With PBEsol, we obtain for ordered In0.25Al0.75N (P3m1) (P = 4 GPa) a static dielectric constant of 9.6.
Calculations on BST 50/50 (BaSrTi2O6) (Amm2) (under uniaxial strain of -0.5% in the [100] direction) with PET-MAD-S 1.6 (machine-learned potential) yield a strain-induced change in total energy of 0.235 meV atom⁻¹ and a uniaxial stress σ (positive in tension) of -1.204 GPa.
With PBEsol, we obtain for SnSi2 (P1) (on the lattice of GeSi2) an average DOS within approximately ±0.4 eV of the Fermi level of 0.094 states/eV per atom.
Calculations on ordered PtGe0.5Si0.5 (Pmma) (under biaxial strain of -1% in the (001) plane) with PBE (remark: doubtful) yield an average DOS within approximately ±0.2 eV of the Fermi level of 0.169 states/eV per atom.